ordered Si1.5Ge1.5N4 in Pm, monoclinic, neutral silicon vacancy (site 1 of 3), supercell of 28 atoms
functional: DFT (PBEsol)
net spin magnetic moment per cell: 4 Bohr magnetons
maximum local spin moment: 0.650 Bohr magnetons